First-principles data

DFT (LDA) run on CuSiPS (space group No. 160), in the CuSiAsS lattice (remark: doubtful: the gap is so narrow that the bands may be crossed or inverted) finished: calculated bandgap energy = 0.10 eV
LDA (VWN) run on TiCo (space group No. 221), biaxially strained by +2% in the (110) plane finished: magnetic moment = 0.00 μB/atom
DFT-PBEsol run on NiZrGeAs (space group No. 129) finished: near-Fermi-level density of states (DOS, window half-width ≈ 0.2 eV) = 0.765 states/eV per atom, spin polarization ratio near the Fermi energy = -16.01 %, largest local magnetic moment (spin contribution) = 0.118 Bohr magnetons
HSEsol run on BaNdMn₂O₅ (space group No. 123) finished: calculated bandgap energy = 0.00 eV
HISS+SOC run on CsRbPdC₂ (space group No. 156) (remark: doubtful) finished: hole effective mass mh* harmonically averaged over directions = 0.761 m_0
MS-PBEl run on In₃AuAl₃Ge₂ (space group No. 189) finished: ΔHf = -0.07 eV atom⁻¹
HSEsol run on ordered InP₀.₅Sb₀.₅ (space group No. 115), at 4.5 gigapascals finished: near-Fermi-level density of states (DOS, window half-width ≈ 0.2 eV) = 0.328 states/eV per atom, average electron speed at the Fermi level = 11.52 10⁵ m/s
AM05 run on CuMoO₄ (space group No. 13) finished: calculated bandgap energy = 0.00 eV
DFT-PBEsol run on Sc₄BiS₃ (space group No. 47) finished: V/N = 19.4 Å³/atom
DFT-HSE06 run on V₂Re₇ (space group No. 164), biaxially strained by -1.6% in the (0001) plane finished: calculated bandgap energy = 0.00 eV
MS2 run on Cs₂RbRhO₆ (space group No. 225) finished: calculated bandgap energy = 0.00 eV
DFT (LDA) run on CuSiSbS (space group No. 160) finished: calculated minimum direct band gap = 0.927 eV
DFT (LDA) run on V₆GaPt (space group No. 200) (remark: doubtful: it includes the strain energy of another functional's geometry) finished: ΔHf = -0.34 eV atom⁻¹
vdW-DF-C09 run on In2ScPd3 (space group P4/mmm) finished: ΔHf = -0.68 eV atom⁻¹
r2SCAN+SOC run on Pd₂MnGa (space group No. 225), in the Co₂MnGa lattice finished: near-Fermi-level density of states (DOS, window half-width ≈ 0.2 eV) = 0.384 states/eV per atom, largest local magnetic moment (spin contribution) = 3.679 Bohr magnetons, largest single-atom μ_orb (magnitude) = 0.010 Bohr magnetons
DFT-HSE06 run on Ca2LaNbO6 (space group C2/m), on the lattice of Sr2LaNbO6 finished: calculated bandgap energy = 4.47 eV